rhombohedral ordered Cd0.6Zn0.4S0.8Se0.2 (R3m) by BEEF-vdW => calculated direct gap E_g,dir 0.683 eV
rhombohedral ordered In0.6Al0.4P0.4As0.6 (R3m) by PBEsol => calculated direct gap E_g,dir 0.572 eV
zinc-blende InN, +1% uniaxial deformation along [110] by HSEsol => calculated direct gap E_g,dir 0.364 eV; vs lab value: unstrained InN (zincblende, F-43m): band gap 0.61 eV (direct)
orthorhombic Mg2CdSe2Te (Cmc21), ε = -3% along [100], all other strain components zero by HSE06 => calculated direct gap E_g,dir 2.785 eV
trigonal TiPtS2Se2 (P3m1), -2% uniaxial deformation along [1-100] by r2SCAN (remark: doubtful: the gap is so narrow that the bands may be crossed or inverted) => calculated direct gap E_g,dir 0.294 eV
CaMgS2 (R-3m) by HSE06 => calculated direct gap E_g,dir 4.832 eV
rhombohedral YSI (R-3m) by LDA (VWN) => calculated direct gap E_g,dir 2.537 eV
HgZnS2 (I-42d), at 4.5 GPa by LDA => calculated direct gap E_g,dir 0.686 eV
monoclinic KHS (P21/m) by HSE06 => calculated direct gap E_g,dir 4.390 eV
2H delafossite AgAlO2, +3% uniaxial deformation along [0001] by PBEsol+D3(BJ) => calculated direct gap E_g,dir 2.165 eV
Sc3AsS2Se4 (Cm), +0.75% uniaxial strain along [010] by HSE06+D3(BJ) => calculated direct gap E_g,dir 1.569 eV, elastic strain energy 0.422 meV atom⁻¹, stress along the uniaxial loading direction (positive for tension) 0.831 GPa
rhombohedral ordered Cd0.25Zn0.75Se0.75Te0.25 (R3m) by DSH => calculated direct gap E_g,dir 1.991 eV